Simulation summary

* Cu<sub>2</sub>O(311) slab (Pn-3m, cubic), d<sub>slab</sub> = 7.6 Å: DFT-HSE06 theoretical smallest direct gap 0.905 eV; vs experiment: bulk Cu2O (cubic, Pn-3m): band gap 2.17 eV (298 K)